First-principles data

Compound  Space group  System  Method  Remark  ω_max(Γ) [1/cm]
AlInPSb  R3m  +2.4% [1-100] uniaxial strain  MACE-MPA-0 (machine-learned potential)  without LO-TO splitting  401
AlB2P3  P3m1  -  PET-MAD-S 1.6 (machine-learned potential)  without LO-TO splitting  753
Pt3Nb  P4/mmm  -  PET-MAD-S 1.6 (machine-learned potential)  without LO-TO splitting  236
L21 GaFe2V  -  -  r2SCAN  without LO-TO splitting  316
Pt4Mn  I4/m  -  r2SCAN  not the ground state; without LO-TO splitting  197
Ga2CuPd4Sc  P4/mmm  -  PBEsol  without LO-TO splitting  271
Cu6S2Se  I4/mmm  -  PBEsol+U  without LO-TO splitting  285
NiZr3O  Cmcm  under biaxial strain of +0.75% in the (010) plane  PET-OMAD-S (machine-learned potential)  without LO-TO splitting  441
TlKO  R-3m  -  MACE-MPA-0+D3(BJ) (machine-learned potential)  without LO-TO splitting  358
NiScLiSi  F-43m  under biaxial strain of -1.2% in the (001) plane  PBEsol  without LO-TO splitting  473
CdSc2O4  R3m  -  r2SCAN  without LO-TO splitting  618
SnCu2Te3  Imm2  under biaxial strain of +1% in the (010) plane  r2SCAN  without LO-TO splitting  183